Calculated properties

With HSE06 on r2SCAN+rVV10 geometries, we obtain for ZB AlN containing 25% zinc and 12.5% tantalum (cation basis) (fully relaxed, single Al30Zn12Ta6N48 SQS) (remark: not checked against measurements) a VBO vs. wurtzite phase, anion-site alignment of -0.11 eV and a conduction band minimum relative to that of the wurtzite phase, anion-aligned of -0.40 eV.